Calculated properties

| Formula | Functional | Remark | Solute segregation energy from the preferred site in bulk molybdenum (negative for binding) [eV] |
|---|---|---|---|
| Al diffusion along the Σ13 (431)[1̄11] symmetric tilt grain boundary in bcc Mo | DFT (PBEsol) | the same calculation in r2SCAN missed its lab check | -0.10 |